{"compound": "an extra Cl atom in amorphous Ti37Al27C36", "system": "in one cell, at the highest saddle of the easiest endless path, with nearby atoms Al 2.35, Al 2.44, Ti 2.46, Ti 2.47, Ti 2.86 Å away, without zero-point energy", "method": "PBEsol on rescaled r2SCAN geometries", "remark": "not checked against measurements; for H in metallic glasses such barriers are mostly above the measured ones; a learned potential made the glass", "permeation activation energy EP per atom with respect to Cl2 gas [eV]": 1.49}
{"compound": "cubic molybdenum (Mo)", "space_group": "Im-3m, #229", "system": "Cl on an interstitial site at the 90° (edge) 1/2⟨111⟩ dislocation, 1/2⟨111⟩(110) slip system, dislocation line along ⟨112⟩, one defect every 7.7 Å along the dislocation", "method": "r2SCAN on PBEsol geometries", "remark": "this method missed its lab check in other metals", "segregation energy to the dislocation, sign chosen so that positive means attraction [eV]": 4.93}
{"compound": "β-Si3N4(0001) slab terminated by 6.0 NH2 and 6.0 NH per square nanometer of surface", "system": "N atom (in H6HfN3; bonded to 2 H and Hf; accepting an H bond from N; one of 3 alike) of the adsorbed product of the step N-Hf(NH2)2(NEtMe)* + NH3 → N-Hf(NH2)3* + HNEtMe (earlier: Hf(NEtMe)4 binds at N-H and loses NEtMe as HNEtMe, then NH3 replaces the grafted group's NEtMe with NH2, releasing HNEtMe (twice)), surface concentration Γ = 0.67 nm⁻²", "method": "r2SCAN ΔSCF on r2SCAN+rVV10 geometries", "remark": "its lab check passed, but had no case like this; the product may have lower forms", "N 1s XPS peak position on a binding-energy scale zeroed at the adsorbate-free surface's vacuum level and calibrated with one measured line [eV]": 401.29, "N 1s BE shift from the substrate signal [eV]": 0.87, "initial-state N 1s chemical shift referenced to the substrate signal [eV]": 0.03, "ΔBE_final(N 1s) vs. substrate peak [eV]": 0.84}
{"compound": "tetragonal (P42/nmc) ZrO2 with Ga on 12.5% of the cation sites and compensating vacancies on 3.12% of the O sites", "system": "clamped to the polar phase's (111) plane at +2% biaxial strain, in its own lowest orientation, one quasi-random Zr28Ga4O62 cell", "method": "HSE06 on r2SCAN+rVV10 geometries", "remark": "not checked against measurements; the tetragonal cell is distorted, and is tetragonal only on average", "calculated energy band gap (counting any defect levels) [eV]": 5.50}
{"compound": "a-InGaZnO (In:Ga:Zn = 1:3:6)", "system": "Zn atom (bonded to 4 O; 3.54 Å from the defect) at an O vacancy holding two H (charge 0; as two H on metals; the missing O was bonded to 1 In, 1 Ga and 1 Zn; nearest metals Ga at 2.2 Å, Zn at 2.2 Å, In at 2.3 Å, Zn at 3.3 Å and Zn at 3.5 Å)", "method": "HSE06 on r2SCAN geometries", "remark": "such values missed their lab check; a learned potential made the glass", "⁶⁷Zn quadrupole coupling constant (C_Q) [MHz]": 22.9}
{"compound": "fluorite-type niobium dihydride", "space_group": "Fm-3m, #225", "method": "r2SCAN+rVV10//rev-vdW-DF2", "remark": "not checked against measurements", "Gibbs free energy of formation at 200 °C from solid Nb and H2 gas at 1 bar (harmonic approximation) [eV atom⁻¹]": -0.037, "Gibbs free energy of formation at 300 °C from solid Nb and H2 gas at 1 bar (harmonic approximation) [eV atom⁻¹]": 0.012, "Gibbs free energy of formation at 400 °C from solid Nb and H2 gas at 1 bar (harmonic approximation) [eV atom⁻¹]": 0.061}
{"compound": "the reaction Al(EtCp)I* → AlI* + (EtCp)* on Al/Co-terminated CoAl(110)", "method": "optB88-vdW//rev-vdW-DF2", "remark": "the same calculation in rev-vdW-DF2 missed its lab check", "forward activation barrier from the adsorbed reactant [eV]": 0.49}
{"compound": "(La, Ta)-codoped t-ZrO2 (P42/nmc) with dopants on 6.25% and 6.25% of cation sites, respectively", "system": "zero external stress, random alloy modelled by one Zr28La2Ta2O64 SQS", "method": "PBEsol", "remark": "not checked against measurements", "mean optical dielectric constant": 5.57}